compound & symmetry & system & theory & remark & result \\
\hline
Ba2MgAl2As4 & C2/m & - & DFT-PBEsol & - & shear modulus (VRH average) 27.94 GPa; Young's modulus E in the Hill approximation 70.32 GPa; Voigt-Reuss-Hill Poisson ratio ν$_{VRH}$ 0.258; polycrystalline longitudinal sound velocity 4.210 km s⁻¹; polycrystalline transverse sound velocity 2.404 km s⁻¹ \\
MgSc$_2$Au$_4$In & - & (11-20) film, approximately 12 Å thick, {110} in cubic notation, with aluminum replacing the outermost indium & DFT-HSE06 & - & work function φ 3.97 eV \\
Ni$_5$GeSi & No. 123 & - & DFT (LDA) & - & DOS within ~0.4 eV of E$_F$ 0.464 states/eV per atom \\
TiTa$_2$NbC$_4$ & No. 99 & (110) face, t$_{film}$ = 4.4 Å & BEEF-vdW & doubtful & work function φ 3.63 eV \\
Y2PbTe4 & P-1 & neutral H interstitial, 35-atom cell & SCAN+rVV10 & - & calculated largest gap near E$_F$ 0.873 eV; calculated energy separation between the highest filled and lowest empty states 0.000 eV \\
Zr$_8$Zn$_7$Cu & No. 227 & dopants far apart & r2SCAN-L & - & DOS within ~0.4 eV of E$_F$ 0.681 states/eV per atom \\
CsClF2 & C2/m & - & TPSS & - & CBM effective mass 1.61 m0 \\
Ca$_6$NiSb$_2$ & No. 189 & (10-10) face, t$_{film}$ = 7.1 Å & DFT-HSE06 & doubtful: it includes the strain energy of another functional's geometry & specific surface energy 0.57 J/m² \\
ZrVO4F & C2/m & neutral Zr-on-V antisite, 28-atom cell & DD-RSH-CAM & - & calculated energy separation between the highest filled and lowest empty states 3.900 eV; net spin magnetisation per cell 1 μ_B; largest local spin magnetic moment μ$_{spin}$ 0.497 μ_B \\
NiAs-type cobalt monoantimonide & - & (11-20) face, t$_{film}$ = 7.6 Å & DFT-HSE06 & - & DOS within ~0.4 eV of E$_F$ 0.527 states/eV per atom \\
Sc2TiRh5B2 & P4/mbm & Ta substituting for Sc, 1 in 8 & DFT-r2SCAN & - & DOS within ~0.4 eV of E$_F$ 0.367 states/eV per atom \\
CoAl$_3$ & No. 164 & neutral vacant Al site (VAl) (3-fold site), supercell of 36 atoms, under aluminum-rich conditions & r2SCAN+rVV10 & - & ΔE$_f$ 1.50 eV \\
eta-Ti$_4$Cu$_2$O & - & - & DFT (LDA) & - & DOS within ~0.4 eV of E$_F$ 0.974 states/eV per atom; spin polarization near the Fermi level -0.76 %; largest local spin magnetic moment μ$_{spin}$ 0.050 μ_B \\
YWO$_4$ & No. 65 & neutral vacant O site (VO) (3-fold site), calculated in a cell of 24 atoms & DFT-r2SCAN & - & DOS within ~0.4 eV of E$_F$ 0.245 states/eV per atom \\
Sc$_2$Zn$_2$Sn & No. 127 & (100) face, t$_{film}$ = 6.8 Å & r2SCAN+SOC & - & work function φ 3.52 eV \\
Ag$_2$ZnIn$_2$S$_5$ & No. 8 & - & optPBE-vdW & doubtful: the gap is so narrow that the bands may be inverted & hole effective mass m$_h$* harmonically averaged over directions 0.738 m0 \\
Ge$_8$S$_3$Se$_4$Te & No. 6 & Al at the Ge position (AlGe) (site 5 of 8), sublattice concentration 1/16 & DFT-HSE06 & - & calculated largest gap near E$_F$ 0.635 eV; calculated energy separation between the highest filled and lowest empty states 0.000 eV \\
MgPd2Cu & P4/mmm & - & DFT-HSE06 & - & DOS within ~0.4 eV of E$_F$ 0.187 states/eV per atom \\
Ba$_2$Zn$_2$Al & No. 12 & (010) face, t$_{film}$ = 7.4 Å & r2SCAN+SOC & doubtful & DOS within ~0.2 eV of E$_F$ 0.656 states/eV per atom \\
LaYPd5Ga2 & P4/mmm & Pb substituting for Ga, 1 in 8 & SG4 & doubtful: it includes the strain energy of another functional's geometry & energy of substitution 1.39 eV \\
Pb$_6$Se$_2$SBr$_6$ & No. 12 & - & r2SCAN+rVV10 & - & V/N 32.2 Å³ per atom \\
andalusite-type Al$_2$GeO$_5$ & - & - & OFR2 & doubtful: it includes the strain energy of another functional's geometry & formation enthalpy -2.55 eV atom⁻¹ \\
rock-salt tin arsenide & - & (110) face, t$_{film}$ = 8.1 Å & DFT (LDA) & - & work function φ 4.92 eV \\
tristrontium silicate & No. 130 & - & SevenNet-0 (machine-learned potential) & - & formation enthalpy -2.99 eV atom⁻¹ \\
Chevrel-phase NaMo$_6$Se$_8$ & - & - & DFT-PBEsol & - & DOS within ~0.4 eV of E$_F$ 0.552 states/eV per atom \\
Ba$_3$GaO$_5$ & No. 140 & neutral vacant Ba site (VBa) (8-fold site), calculated in a cell of 36 atoms & DFT-r2SCAN & - & DOS within ~0.4 eV of E$_F$ 1.142 states/eV per atom \\
Hf$_2$MnIr$_2$NiAl$_2$ & No. 115 & - & DFT-HSE06 & - & DOS within ~0.4 eV of E$_F$ 0.263 states/eV per atom \\
double perovskite LiLa$_2$SbO$_6$ & - & (010) face, t$_{film}$ = 11.5 Å & DFT-r2SCAN & - & ionization energy 5.99 eV \\
Y$_8$SiBi$_3$Te$_4$ & No. 166 & neutral vacant Te site (VTe) (site 1 of 2), relative to the pure elements, supercell of 32 atoms & DFT-PBEsol & - & ΔE$_f$ 3.85 eV \\
K$_2$VBr$_6$ & No. 225 & (111) face, t$_{film}$ = 17.6 Å & DFT (LDA) & - & work function φ 5.67 eV \\
FrPbF$_3$ & No. 221 & In at the Pb position (InPb), sublattice concentration 1/7 & r2SCAN+rVV10 & - & net spin magnetisation per cell 1 μ_B; largest local spin magnetic moment μ$_{spin}$ 0.243 μ_B \\
YbCr$_2$Si$_2$ & No. 139 & (100) face, t$_{film}$ = 7.4 Å & DFT-r2SCAN & 4f moments left out & DOS within ~0.2 eV of E$_F$ 0.524 states/eV per atom; spin polarization near the Fermi level -2.76 %; largest local spin magnetic moment μ$_{spin}$ 3.620 μ_B \\